Compound & Symmetry & Theory & Computed band-gap energy [eV] \\
\hline
BCa3Ir2 & C2/c, No. 15 & r2SCAN+D3(BJ)-ATM & 0.00 \\